Q: What does r2SCAN+rVV10 give for one gallium atom on free-standing monolayer 1H-WSe2 with a vacancy of one tungsten and three of its selenium neighbours (cut from the upper face) (remark: not checked against measurements; leaving the opening costs more)?
A: The out-of-plane migration barrier through the layer, starting at the deepest site is 0.98 eV.

Task: estimate the r²SCAN result for an O atom (bonded to 3 In and 1 Zn; 3.76 Å from the defect) at an O vacancy with one H 2.9 Å away (charge -1; as H on metal; the missing O was bonded to 1 In, 1 Ga and 2 Zn; the metals nearest to the vacant site are Ga at 1.7 Å, In at 1.9 Å, Zn at 2.2 Å, Zn at 2.3 Å and In at 3.6 Å) in amorphous In-Ga-Zn oxide (In:Ga:Zn = 3:2:1) (remark: not checked against measurements; a learned potential made the glass; it may ionize in a larger cell; metals trap two of the electrons, and in HSE06 such forms are almost never as stable as charge +1; without the cell's charged background, about 0.2 eV higher per unit of positive charge; with the core hole its sign may differ).
Answer: ΔE_B(O 1s, initial state) with respect to the pristine-film O average -0.63 eV and initial-state oxygen 1s core-electron binding energy minus that of the same atom without the defect -0.43 eV

Q: What does harmonic transition-state theory on RPBE//rev-vdW-DF2 give for the reaction vtms* → Si(CH3)3* + CH2CH* on Al/Cu-terminated η2-CuAl(001) (axes b < c < a) (vtms: vinyltrimethylsilane, SiC5H12)?
A: The log₁₀ of the forward rate constant k_f (s⁻¹) at 200 °C is -5.6, the log₁₀ of the forward rate constant k_f (s⁻¹) at 300 °C is -2.4, the log₁₀ of the forward rate constant k_f (s⁻¹) at 400 °C is -0.1, the lg(k_rev/s⁻¹) at 300 °C, site-normalised, unit coverages is 3.5 and the common logarithm of the reaction probability per molecule striking the surface from the gas at 300 °C is -14.9.

Q: What does r²SCAN give for the (001) surface of TiSi2 (Cmcm) (C49 structure, axes a < c < b, 17.8 Å slab, relaxed in the 1×1 cell, cut between atomic planes 1.78 Å apart, with Ti and Si outermost on both sides, for the Si atom 0.11 Å below the outermost atom)?
A: The outward relaxation relative to the bulk-terminated position is -0.01 Å, the magnitude of the lateral shift from the unrelaxed bulk position is 0.01 Å, the net Bader charge is -0.46 e and the minimum Si-Si distance is 2.443 Å.